{"formula": "M-phase (P21/c) Hf0.5Zr0.5O2 (011) film with 8 layers of metal ions and vacuum on both sides", "case": "cations ordered in alternating Hf and Zr planes, 3 H2O per surface, in-plane cell area 38 Å²", "xc": "one-shot HSE06 on r2SCAN+rVV10 orbitals and geometries", "remark": "the same calculation in r2SCAN+rVV10 missed its lab check", "surface formation energy (mean of both faces, relative to the crystal and free H2O at 0 K) [J/m2]": -0.1, "energy of adsorption on the initially bare film, per H2O (negative when energetically favoured) [eV]": -1.317}
{"formula": "T-phase (P42/nmc) ZrO2 (101) film with 5 layers of metal ions and vacuum on both sides", "case": "H2O adsorbed on both surfaces at 5 per 45 Å² each, indexed to lattice parameters 3.6, 3.6 and 5.2 Å", "xc": "one-shot HSE06 on r2SCAN+rVV10 orbitals and geometries", "remark": "the same calculation in r2SCAN+rVV10 missed its lab check", "surface formation energy (mean of both faces, relative to the crystal and free H2O at 0 K) [J/m2]": -0.4, "energy of adsorption on the initially bare film, per H2O (negative when energetically favoured) [eV]": -0.863}